## hydroxylated monoclinic (-111) HfO2 with surface densities of 2.3 × 10¹⁴ cm⁻² terminal OH, 2.3 × 10¹⁴ cm⁻² bridging OH and 2.3 × 10¹⁴ cm⁻² H2O, surface O atom (bonded to 2 H and Hf; donating an H bond to F; 0.2 Å above the adsorbate-free surface's top heavy atom) beside reacted HF (split into F (on Hf) and H (on O)), θ = 0.76 nm⁻²
r²SCAN+rVV10 results
remark: other products may be lower
shortest O–H bond length: 0.97 Å
longest O–H bond length: 0.99 Å
O-Hf bond distance: 2.29 Å
length of the hydrogen bond donated to fluorine, measured between H and the acceptor: 1.69 Å